[HSE06] c-indium(III) oxide, F_{i}-Zn_{In} pair, charge -1, spin 1/2, on the In site with 6 O at a mean 2.18 Å, about C1 symmetry, nucleus: In with 6 O at 2.13 to 2.27 Å, 2.27 Å from the atom with the most spin (remark: the isotropic part lacks core polarization): A_iso(¹¹⁵In) = -70.9 MHz, axial hyperfine parameter b for indium-115 (with A∥ = a + 2b) = -2.39 MHz
[r2SCAN on HSE06 geometries] IGZO (P2/m), W_{In}-Mg_{Zn} pair, Ga and Zn ordered in rows, charge +1, spin 1, on the In site with 6 O at a mean 2.19 Å, about C1 symmetry, nucleus: In with 6 O at 2.15 to 2.23 Å, 3.32 Å from the atom with the most spin (remark: sensitive to the k-mesh; the isotropic part lacks core polarization): A_iso(¹¹⁵In) = 317 MHz, axial hyperfine parameter b for indium-115 (with A∥ = a + 2b) = 2.56 MHz
[HSE06] indium(III) phosphide, P_{In}-P_{In} pair, charge +1, spin 1/2, about C1 symmetry, nucleus: In with 4 P at 2.54 to 2.59 Å, 6.42 Å from the atom with the most spin (remark: this charge is never the stable one; the isotropic part lacks core polarization): A_iso(¹¹⁵In) = 179 MHz, axial hyperfine parameter b for indium-115 (with A∥ = a + 2b) = 8.66 MHz